Simulation summary

According to HSE06 ΔSCF on r2SCAN+rVV10 geometries, a surface O atom (bonded to Hf, and to Zr of the adsorbate; level with the adsorbate-free surface's top heavy atom) beside the adsorbed product of the step O-H* + ZrCl4 → O-ZrCl3* + HCl on a-HfO2 with OH coverage of 6.7 nm⁻² (adsorbate coverage of 0.84 per nm²) (remark: its lab check passed, but had no case like this; one small patch, and a learned potential made the glass; the product may have lower forms) has an O 1s binding energy (referenced to the vacuum level of the adsorbate-free surface, calibrated to one measured line) of 534.72 eV and an O 1s binding energy shift relative to the substrate peak of 0.37 eV.

According to HSE06 ΔSCF on r2SCAN+rVV10 geometries, a surface O atom (bonded to 2 Ta; 1.9 Å below the adsorbate-free surface's top heavy atom) beside the adsorbed product of the step O-H* + O-AlMe(OiPr)* → (O)2Al(OiPr)* + CH4 (earlier: AlMe2(OiPr) monomer binds at O-H and loses Me as CH4) on a-Ta2O5 with OH coverage of 4.7 nm⁻² (adsorbate coverage of 0.79 per nm²) (remark: its lab check passed, but had no case like this; one small patch, and a learned potential made the glass; the surface is metastable, as it has a lower form; the product may have lower forms) has an O 1s binding energy (referenced to the vacuum level of the adsorbate-free surface, calibrated to one measured line) of 534.74 eV and an O 1s binding energy shift relative to the substrate peak of -0.57 eV.

At the r2SCAN ΔSCF on r2SCAN+rVV10 geometries level, an O atom (in C3H6O; bonded to C, and to Si of the surface) of reacted acetone (turned into C4H9O (with CH3 from the slab, on Si)) on amorphous SiO2 terminated with 2.1 OSiMe3 and 2.1 OH per nm² (adsorbate coverage of 0.69 per nm²) (remark: its lab check passed, but had no case like this; one small patch, and a learned potential made the glass; the surface is metastable, as it has a lower form; other products may be lower) shows an O 1s binding energy (referenced to the vacuum level of the adsorbate-free surface, calibrated to one measured line) of 536.46 eV, an O 1s binding energy shift relative to the substrate peak of -1.13 eV, an O 1s XPS shift due to initial-state effects, measured from the substrate's own peak of -1.03 eV and a core-hole screening contribution to the O 1s BE shift relative to the substrate signal of -0.10 eV.

At the r2SCAN ΔSCF on r2SCAN+rVV10 geometries level, an O atom (in C8H21HfO4; bonded to H, C and Hf) of reacted Hf(OEt)4 (turned into C8H21HfO4 (with H from the slab, on Ru)) on H_fcc/Ru(0001) at θ_H = 1 (adsorbate coverage of 0.63 per nm²) (remark: its lab check passed, but had no case like this; other products may be lower) shows a BE(O 1s) relative to the Fermi edge with single-line experimental calibration of 533.22 eV.